| Formula | Space group | Method | Result | lab value |
|---|---|---|---|---|
| TiReTc2 | Fm-3m | PBEsol | Allen–Dynes logarithmic average frequency 17.7 meV; clean-limit London penetration depth 52 nm; coherence length ξ of the defect-free superconductor 39 nm; superconducting gap variation over the Fermi surface 51 %; product λ⟨ω²⟩ of EPC constant and mean square phonon frequency 334 meV² | - |
| tetragonal GaInMgTe₄ | I4̄ | r2SCAN+rVV10 | average volume per atom 33.3 Å³ per atom | - |
| hexagonal CdB₂₁N₂₁ | P6̄ | r2SCAN+D4 | mass density 2.10 g cm⁻³; energy relative to competing phases 36 meV per atom | - |
| Ba2IrTaO6 | Fm-3m | r2SCAN+rVV10 | average volume per atom 13.2 Å³ per atom | - |
| monoclinic N₃H₂₀Si₄Cl₃ | P2 | r2SCAN+rVV10 | average volume per atom 11.0 Å³ per atom | - |
| orthorhombic PtBaNaH₅ | Imm2 | PBEsol | heat of formation -0.51 eV per atom | - |
| trigonal Sn₃Hg₃Rb₄F₁₈ | P3̄ | r2SCAN+rVV10 | computed E_P at the smallest direct gap 2.36 eV | - |
| hexagonal RhZr₂ | P6₂22 | r2SCAN | net magnetization 0.00 Bohr magnetons per atom | - |
| BaSrMg4 | P63mc | r2SCAN | heat of formation -0.10 eV per atom | - |
| K2MgF4 | I4/mmm | optB86b-vdW | net magnetization 0.00 Bohr magnetons per atom | - |
| tetragonal ordered Mg₀.₆Cd₀.₄ | P4/mbm | r2SCAN | average volume per atom 22.1 Å³ per atom | - |
| chalcopyrite copper gallium diselenide | - | r2SCAN, averaged at 300 K | mean hole effective mass m_h* 0.63 m_e | hole mass = 1.2 m_e |